Calculated properties

With r²SCAN+rVV10, we obtain for La-substituted wurtzite GaN (33.3% cation-site substitution) (single-domain (0001) epitaxial film, -2% biaxial strain, alloy modeled by one Ga32La16N48 SQS) a clamped-ion component C33 of the elastic tensor of 322 GPa.